Formula  Space group  Case  Method  Calculated largest gap near EF [eV]  Calculated energy gap between occupied and unoccupied states [eV]
TiSiC2  P3m1  -  DFT (PBEsol)  1.056  1.056
ZnNi3O4  R-3m  lithium dopant on a nickel site (LiNi), 1 out of 12  DFT (PBEsol)  0.290  0.000